Computed values

We ran DD-RSH-CAM on the B_i defect in baddeleyite-type HfO2 and found that its nearest-neighbour B–O distance, charge state -3 is 1.40 Å.